The point defect F_O in OPb3Zr5 [P63/mcm] (site fraction 1/4) was studied in r2SCAN, where its energy of substitution equals 1.07 eV.
CN3Nb2Ti2 [P4/mmm] was studied in r2SCAN, where its a equals 3.079 Å and its cell length c equals 8.696 Å.
The (010) surface plane of LiC2HO2 [P-1] (9.4 Å thick film) was studied in HSE06, where its calculated direct band gap equals 4.819 eV.
Na2PbMnBr6 [R3] was studied in vdW-DF2, where its largest local magnetic moment (spin contribution) equals 4.373 μ_B.
Cu substituting for Zn in chalcopyrite ZnSnP2 [I-42d] (1 in 8) was studied in r2SCAN, where its a equals 5.615 Å, its cell length c equals 11.35 Å, its ⟨d⟩ from the doped site to its 4 NNs equals 2.289 Å and its relative change in volume per atom equals -0.970 %.
MoS2Se2V [P-6m2] was studied in rVV10, where its a equals 3.290 Å and its cell length c equals 12.50 Å.
Within MS0, In8N5P3 [Pm] is found to have a mean density of states in a window of roughly ±0.4 eV centred on EF of 0.065 states/eV per atom.
Within PBEsol, a neutral Fe vacancy in CsFe2S3 [C2/m] (24-atom cell) is found to have a net magnetic moment of the simulation cell (spin only) of 2 μ_B and a largest local magnetic moment (spin contribution) of 1.951 μ_B.
Within PBEsol, NbO4Rh [P2/c] is found to have a calculated direct band gap of 0.477 eV.
S2V [R3m] was studied in PBEsol, where its mean density of states in a window of roughly ±0.4 eV centred on EF equals 0.509 states/eV per atom, its spin polarization P close to the Fermi level equals -21.62 % and its largest local magnetic moment (spin contribution) equals 0.890 μ_B.
The neutral point defect V_As in zinc-blende AsIn (supercell of 32 atoms) was studied in AM05 (remark: doubtful), where its net magnetic moment of the simulation cell (spin only) equals 0.331 μ_B and its largest local magnetic moment (spin contribution) equals 0.019 μ_B.
Within HSE06, GeN4Si [P21/c] is found to have a D_calc of 5.580 g/cc, a mean nearest-neighbor separation of 1.610 Å, an average distance between Si and its 6 nearest neighbours of 1.906 Å and an average distance between Ge and its 6 nearest neighbours of 1.979 Å.